{"compound": "Ga dangling bond with three N back-bonds plus an added H atom near the interface between Si3N4 and the polar faces of GaN", "system": "0.6 Å into the GaN from interface 1, the Ga face, (0001), of GaN against Si3N4", "method": "DFT-r2SCAN", "remark": "one site in one model; this method missed its lab check", "d(Ga-H), q = 0 [Å]": 1.613, "ωe of the Ga-H stretch, charge state 0 [cm^-1]": 1653, "anharmonic Ga–H stretch-mode frequency at charge state 0 [cm^-1]": 1593, "harmonic Ga-D stretch wavenumber at charge state 0 [cm^-1]": 1178, "anharmonic Ga-D stretch wavenumber at charge state 0 [cm^-1]": 1146}
{"compound": "an As vacancy with added 2 H near the interface of Al2O3 on Ga-terminated GaAs(001)", "system": "1.7 Å into the GaAs from interface 1, the upper cation-terminated (001) face of GaAs against Al2O3", "method": "DFT-r2SCAN", "remark": "one site in one model; this method missed its lab check", "d(Ga-H), q = -1 [Å]": 1.565, "ωe of the Ga-H stretch, charge state -1 [cm^-1]": 1851, "anharmonic Ga–H stretch-mode frequency at charge state -1 [cm^-1]": 1772, "harmonic Ga-D stretch wavenumber at charge state -1 [cm^-1]": 1319, "anharmonic Ga-D stretch wavenumber at charge state -1 [cm^-1]": 1279}